one-shot HSE06 on r2SCAN+rVV10 orbitals and geometries gives a free-standing ZrO<sub>2</sub> slab (parent phase: polar orthorhombic Pca21, orientation: (100), cation layers: 6) (polar axis c, 1×2 cell, bare, doped with 1 Y for Zr and 1 interstitial H per 51 Å² cell, dopants in the second cation layer) (remark: not checked against measurements; the doped film is only metastable; includes a move of the H to the surface) a solution energy (taking up bixbyite Y2O3 and H2O and giving off monoclinic ZrO2) of -0.769 eV per Y.